Calculated properties

| Formula | Space group | Case | Functional | Remark | Result |
|---|---|---|---|---|---|
| amorphous In-Ga oxide (In:Ga = 3:1) | - | O atom (bonded to 3 Ga; 3.33 Å from the defect) at an O vacancy holding one H (charge -1; as H on metal; the missing O was bonded to 1 In and 2 Ga; nearest metals Ga at 1.8 Å, In at 2.0 Å, Ga at 2.7 Å, Ga at 3.0 Å and Ga at 3.5 Å) | LAK on r2SCAN geometries | such values missed their lab check; a learned potential made the glass; it may ionize in a larger cell; metals trap two of the electrons, and in HSE06 such forms are almost never as stable as charge +1 | quadrupole coupling C_Q of ¹⁷O 6.22 MHz |
| isolated system of one neutral neon atom and one neutral thallium atom | - | lowest-energy state found, separate α and β spatial orbitals | scalar-relativistic r2SCAN | - | expectation value of S² (1.2 Å apart) 0.76; expectation value of S² (1.3 Å apart) 0.76; expectation value of S² (1.4 Å apart) 0.76; expectation value of S² (1.5 Å apart) 0.76; expectation value of S² (1.6 Å apart) 0.75; expectation value of S² (1.8 Å apart) 0.75 |
| Al2Lu | Fd-3m | - | RPBE + defect scattering theory | not checked against measurements | residual resistivity per at.% of excess Al (dilute limit, with Al on Lu's site as the compensating defect) 20.1 μΩ cm |
| gaseous RhOCl(CO) | - | - | ωB97M-V//ωB97X-D3(BJ) | the singlet is spin-contaminated, so the true gap may be twice this | energy of the singlet relative to the triplet 29.1 kJ/mol |
| free-standing α-Al2O3(11-20) slab (corundum, R-3c) with 10 cation layers | - | pristine surface, indexed using lattice parameters 4.8, 4.8 and 13.0 Å | PBEsol on r2SCAN+rVV10 geometries | not checked against measurements | surface energy (mean of both faces) 2.2 J/m²; energy relative to the bulk α (corundum, R-3c) phase 239.4 meV per cation; magnitude of the difference between its faces' vacuum levels 0.00 eV |
| uncovered (0001) face of ruthenium | - | C atom (bonded to H and 2 O) of intact adsorbed HCOOH, adsorbate coverage of 0.99 per nm² | r2SCAN ΔSCF on r2SCAN+rVV10 geometries | not checked against measurements; at best metastable, as a reacted form is lower | core-level C 1s binding-energy shift (relative to C bonded to H and 2 O in gaseous HCOOH, after adding the adsorbate-free surface's work function) -3.25 eV; initial-state part of the C 1s shift (relative to C bonded to H and 2 O in gaseous HCOOH, after adding the adsorbate-free surface's work function) 1.39 eV; final-state (screening) part of the C 1s shift (relative to C bonded to H and 2 O in gaseous HCOOH, after adding the adsorbate-free surface's work function) -4.64 eV |
| tantalum trialuminide | I4/mmm | random vacancies on the Ta sublattice, D0₂₂-type, defect concentration 25% on the tantalum sublattice, 6.2 per 100 sites overall | r2SCAN on PBEsol geometries | - | rough share of the projected density of states at the Fermi level (on Ta) 72 %; rough share of the projected density of states at the Fermi level (on Al) 28 % |
| α-quartz silicon(IV) oxide | - | substitutional C impurity at the Si site, overall spin moment 1 μB when the defect charge is +1, 0 μB when it is 0 | HISS | one vibration describes it poorly; from an extrapolated curve; such values missed their lab check | Huang Rhys factor (charge +1, from the geometry of charge 0) 87 |
| the gas-phase reaction PtCl3 → PtCl2 + Cl | - | - | a collision-limit estimate on r2SCAN-D4//PBE0-D3(BJ) | not checked against measurements; spin-orbit coupling is treated only roughly | log10 of an upper bound on the high-pressure rate constant in s⁻¹ (200 °C) -6.8; log10 of an upper bound on the high-pressure rate constant in s⁻¹ (300 °C) -3.0; log10 of an upper bound on the high-pressure rate constant in s⁻¹ (400 °C) -0.3 |
| anatase modification of TiO2 | - | film orientation: (100), biaxial strain: +3%, space group: Imma, No. 74 | r2SCAN+rVV10 | not checked against measurements | share of O in the valence band edge 0.97; share of Ti in the conduction band edge 0.98 |
| copper | Fm-3m | kink in the A-type step on the (111) surface, non-reconstructed (9 7 13) vicinal model, 6.3 Å between kinks, 8.5 Å terraces, Cu site with CN = 8 for r_cut = 3.03 Å | GGA-PBEsol | - | outward displacement from the bulk site (normal to the vicinal surface) -0.09 Å; mean change in its bond lengths from the bulk -1.2 %; centre of its occupied d states (relative to the Fermi level) -2.51 eV |
| bare (10-10) face of GaN | - | surface Ga atom (bonded to 3 N, and to Cl of the adsorbate; level with the adsorbate-free surface's top heavy atom) beside reacted SiH2Cl2 (split into ClH2Si (on Ga and N) and Cl (on Ga)), adsorbate coverage of 1.01 per nm² | r2SCAN ΔSCF on r2SCAN+rVV10 geometries | its lab check passed, but had no case like this; its calibration, in a metal, may not carry over; other products may be lower | core-level Ga 2p3/2 binding energy (from the vacuum level of the adsorbate-free surface, calibrated to one measured line) 1122.47 eV |
| In-Ga-Zn oxide (amorphous, 2:1:2 metal atomic ratio) | - | O atom (bonded to 1 In, 1 Ga and 2 Zn; 2.90 Å from the defect) (the lower in coupling of 2 such) at an O vacancy (charge 0; the missing O was bonded to 1 In, 1 Ga and 1 Zn; nearest metals Ga at 1.5 Å, Zn at 1.6 Å, In at 2.2 Å, Zn at 3.3 Å and Zn at 3.4 Å) | HSE06 on r2SCAN geometries | such values missed their lab check; a learned potential made the glass | quadrupole coupling C_Q of ¹⁷O 2.03 MHz |
| a-InGaZnO4 at a low density of 5.53 g/cm³ | - | O atom (neighbours Zn at 1.88 Å (which has 3 O), Ga at 1.89 Å (4 O), Zn at 2.07 Å (4 O), Zn at 2.09 Å (4 O); 2.21 Å from the defect) at an O vacancy (charge +2; the missing O was bonded to 2 Ga and 3 Zn; nearest metals Zn at 2.1 Å, Ga at 2.2 Å, Zn at 2.4 Å, Zn at 2.4 Å and Ga at 2.8 Å) | HSE06 on r2SCAN geometries | such values missed their lab check; a learned potential made the glass; includes a lasting rearrangement of the glass | quadrupole coupling C_Q of ¹⁷O 1.91 MHz; field-gradient asymmetry η 0.83 |
| hafnium zirconate | Pc | C–N complex (C_{O}–N_{O}), polar orthorhombic phase, Hf and Zr in alternate (001) planes, charge +1, on the O site with 2 Hf at 2.12 to 2.24 Å and 2 Zr at 2.15 to 2.26 Å and the O site with 2 Hf at 2.13 to 2.25 Å and 2 Zr at 2.13 to 2.26 Å, atom: Zr with 5 O at 2.04 to 2.28 Å, 1 N at 2.17 Å and 1 C at 2.20 Å, 2.2 Å from the defect | HSE06 ΔSCF on r2SCAN geometries | such values missed their lab check, which had only other elements | core-level Zr 3d binding-energy shift (relative to the perfect crystal) -1.23 eV |
| aqueous Si–N hydrolysis of the Si(NH2)F2-NHSiH3 cluster model of SiN_x with water as the attacking species | - | microsolvated by 3 additional waters, in pure water, associative channel | LC-ωPBE-D3(BJ)/SMD//B3LYP-D4 | this method missed its lab check | Gibbs energy of the fourth transition state relative to the separated reactants (Si-O forms, 25 °C) 10.3 kJ/mol; Gibbs energy of the fourth intermediate relative to the separated reactants (adduct, 25 °C) -0.9 kJ/mol; Gibbs energy of the fifth transition state relative to the separated reactants (2 H transfers, 25 °C) 16.5 kJ/mol; Gibbs energy of the fifth intermediate relative to the separated reactants (adduct, 25 °C) -48.3 kJ/mol; Gibbs energy of the sixth transition state relative to the separated reactants (Si-N breaks, 25 °C) -23.1 kJ/mol; Gibbs energy of the product complex relative to the separated reactants (25 °C) -57.2 kJ/mol |
| CH2N_ads → CH2_ads + N_ads on silicon-terminated NbSi2(10-12) | - | - | RPBE//rev-vdW-DF2 | the surface itself rearranges | activation barrier from the adsorbed reactant 0.92 eV |
| Ge(100) (2×1) surface with two H per dimer, one on each dimer atom | - | reaction Ge-H* + InMe3 → Ge-InMe2* + CH4 (ligand exchange on a hydrogen-ended surface), 1.28 nm² surface cell | transition-state theory on ωB97M-V//r2SCAN+rVV10 with a CCSD(T) cluster correction | not checked against measurements | log10 of the rate constant of crossing the barrier in s⁻¹ (from the adsorbed state, 300 °C) 2.9; log10 of the rate constant of crossing the barrier in s⁻¹ (from the adsorbed state, 400 °C) 4.3 |
| reaction GeCl3(NiPr2)(g) + e⁻ → GeCl3⁻(g) + NiPr2(g) | - | - | r2SCAN-D4//ωB97X-D3(BJ) | not checked against measurements | thermochemical threshold energy at 0 K -1.04 eV |
| 4H-carborundum | - | migration of the Ti interstitial, path: the lowest for long-range travel within one plane, charge +2 | HSE06 | not checked against measurements | migration barrier 3.13 eV; migration volume (positive if pressure raises the barrier) 3.2 Å³ |
| uncovered (110) face of tungsten | - | surface W atom (bonded to 10 W, and to Cl of the adsorbate; level with the adsorbate-free surface's top heavy atom; one of 2 alike) beside the adsorbed product of the step HfCl4 → HfCl3* + Cl*, adsorbate coverage of 0.88 per nm² | r2SCAN ΔSCF on r2SCAN+rVV10 geometries | its lab check passed, but had no case like this; the product may have lower forms | core-level W 4f7/2 binding energy (from the Fermi level, calibrated to one measured line) 31.23 eV; core-level W 4f7/2 binding-energy shift (relative to the substrate's own line) -0.16 eV; initial-state part of the W 4f7/2 shift (relative to the substrate's own line) 0.03 eV; final-state (screening) part of the W 4f7/2 shift (relative to the substrate's own line) -0.19 eV |
| isolated system of one neutral phosphorus atom and one neutral vanadium atom | - | lowest-lying state found, measured from the free-atom dissociation limit | scalar-relativistic CCSD(T) | not checked against measurements | interaction energy (0.15 Å apart) 11776.8 eV; interaction energy (0.2 Å apart) 6745.2 eV; interaction energy (0.25 Å apart) 4307.3 eV; interaction energy (0.3 Å apart) 2895.7 eV; interaction energy (0.35 Å apart) 1967.2 eV; interaction energy (0.4 Å apart) 1380.3 eV |
| ion-pair production in the gas phase (e + NH2I → NH2⁺ + I⁻ + e) | - | - | CCSD(T)//ωB97X-D3(BJ) | not checked against measurements | thermochemical threshold energy at 0 K 9.98 eV |
| gaseous FeF(CO)4⁻ | - | singlet, anion of: tetracarbonylfluoroiron | ωB97X-D3(BJ) | - | zero-point energy 0.960 eV |
| In-Ga-Zn oxide (amorphous, 1:3:2 metal atomic ratio) | - | O atom (bonded to 1 Ga and 2 Zn at 1.82 to 2.07 Å), pristine structure from quench run 4 | r²SCAN | such values missed their lab check; a learned potential made the glass | quadrupole coupling C_Q of ¹⁷O -2.80 MHz; field-gradient asymmetry η 0.83 |
| bare (001) surface of the monoclinic polymorph of HfO2 | - | ordered monolayer of the phosphonic acid C10H6F17O3P (R-PO(OH)2 → RPO3H* + H*, R = 1H,1H,2H,2H-perfluorodecyl, H* on a surface anion), surface density 3.79 molecules per nm², 1 in each cell | optB88-vdW on rev-vdW-DF2 geometries | not checked against measurements; includes a rearrangement of the surface | reaction energy per molecule (from the uncoated surface and the gas, negative if favourable) -4.80 eV |
| amorphous In-Ga oxide (In:Ga = 1:1) | - | O atom (bonded to 1 In and 2 Ga; 3.98 Å from the defect) at an O vacancy holding one H (charge +1; as H on metal; the missing O was bonded to 3 In; nearest metals In at 2.0 Å, In at 2.1 Å, In at 2.5 Å, Ga at 3.2 Å and In at 3.5 Å) | r²SCAN | not checked against measurements; a learned potential made the glass; without the cell's charged background, about 0.2 eV higher per unit of positive charge; with the core hole its sign may differ | initial-state O 1s binding-energy shift (relative to its element's mean in the defect-free film) -0.20 eV; initial-state O 1s binding-energy shift (relative to the same atom without the defect) -0.03 eV |
| SrAl2H2 | P-3m1 | r2SCAN-relaxed structure | r2SCAN + SOC + Boltzmann transport with a constant mean free path | the same calculation in r2SCAN missed its lab check; the mean Hall coefficient's sign depends on the scattering that is assumed | ordinary weak-field Hall coefficient at 295 K (negative if electron-like) (field along a) -93.6 ×10⁻¹⁰ m³/C; ordinary weak-field Hall coefficient at 295 K (negative if electron-like) (field along c) 35.0 ×10⁻¹⁰ m³/C; ordinary weak-field Hall coefficient at 295 K (negative if electron-like) (averaged over directions) -50.7 ×10⁻¹⁰ m³/C |
| substitutional Si on one Al site 2.9 Å below the Al-terminated NiAl(100) surface | - | - | RPBE on rescaled rev-vdW-DF2 geometries | the same calculation in rev-vdW-DF2 missed its lab check on pure metals; the clean slab may be magnetic | substitution energy (Si taken from solid Si, Al returned to solid Al) 0.51 eV |
| gas-phase reaction AlH(CH3)Cl → Al(CH3) + HCl | - | - | r2SCAN+rVV10//PBE0-D3(BJ) | the same calculation in ωB97M-V missed its lab check | reaction enthalpy at 298 K 293.8 kJ/mol |
| wurtzite GaN with Sc on 66.7% of the cation sites | - | stress-free, one quasi-random Sc32Ga16N48 cell | r2SCAN+rVV10 | - | volume per cation site 25.29 Å³; c/a ratio 1.306; mean internal parameter u 0.4615 |
| Br-loss channel forming AuBr⁻ in DEA to gaseous AuBr2 | - | - | CCSD(T)//ωB97X-D3(BJ) | not checked against measurements | thermochemical threshold energy at 0 K -0.11 eV |